compound & symmetry & system & functional & largest long-lived d-shell local moment in the paramagnetic state [Bohr magnetons] & largest instantaneous d-electron local moment [Bohr magnetons] & ratio of the quasiparticle effective mass to the band mass \\
\hline
Zr$_3$Co$_3$Zn$_2$Hg & Ama2 & Pm configuration, 67% heteroatomic pairs & PBEsol+DMFT & 0.360 & 1.438 & 1.345 \\